DFT results

Task: estimate the HSE06 result for Cs2Au2ZnHgTe4 [C222] (remark: doubtful: it includes the strain energy of another functional's geometry).
Answer: energy of mixing from CsAuHgTe2 and CsAuZnTe2 in the Cmme structure 1.014 meV/atom